r2SCAN+rVV10 run on free-standing (101) slab of polar orthorhombic (Pca21) Hf0.5Zr0.5O2 with 8 cation layers, spontaneous polarization along c, Hf/Zr/Hf/Zr plane sequence, top and bottom surfaces each with 1 HCl added per 37 Å² (remark: not checked against measurements; it may have no barrier to the lower form; only metastable) finished: relaxation of the metal-layer spacing d_7,8 compared with the bulk crystal (first layer on the positive side of the polarization) = -6.7 %